When bis(ethylcyclopentadienyl)ruthenium adsorbed on a full inhibitor layer of 1-octanethiol (bound by OctSH → C8H17S* + ½ H2; 5.7 per nm²) on pristine Ru(0001) (1.57 nm² supercell) is calculated with r²SCAN+rVV10, the closest-contact distance r_min from adsorbate H to inhibitor H is 2.23 Å, the Ru height of the precursor above the pristine layer's top heavy atom is 3.6 Å and the q_Bader of the adsorbed molecule is 0.01 e.

When bis(ethylcyclopentadienyl)ruthenium adsorbed on a full inhibitor layer of 2,2,6,6-tetramethyl-3,5-heptanedione (enol) (bound by Hthd → C11H19O2* + ½ H2; 1.7 per nm²) on clean (100) surface of TiN (1.78 nm² supercell) is calculated with r²SCAN+rVV10 (remark: its electronic state is in doubt), the closest-contact distance r_min from adsorbate H to inhibitor H is 2.22 Å, the Ru height of the precursor above the pristine layer's top heavy atom is 2.3 Å and the q_Bader of the adsorbed molecule is 0.01 e.

We ran r²SCAN+rVV10 on dicarbonyl(methylcyclopentadienyl)(nitrosyl)molybdenum adsorbed on a full inhibitor layer of butanethiol (bound by BuSH → C4H9S* + ½ H2; 6.1 per nm²) on pristine W(110) (1.48 nm² supercell) and found that its closest-contact distance r_min from adsorbate H to inhibitor H is 2.29 Å, its Mo height of the precursor above the pristine layer's top heavy atom is 3.9 Å and its q_Bader of the adsorbed molecule is -0.08 e.

We ran r²SCAN+rVV10 on (cyclopentadienyl)tris(dimethylamido)hafnium adsorbed on a full inhibitor layer of octylphosphonic acid (bound by OctPO3H2 + OH* → PC8H17O3* + H* + H2O; 5.0 per nm²) on amorphous HfO2 with 6.7 OH per nm² (1.19 nm² cell) (remark: one patch of a glass that a learned potential made; the reference layer relaxed to a lower form) and found that its closest-contact distance r_min from adsorbate H to inhibitor H is 2.27 Å, its Hf height of the precursor above the pristine layer's top heavy atom is 2.4 Å and its q_Bader of the adsorbed molecule is 0.02 e.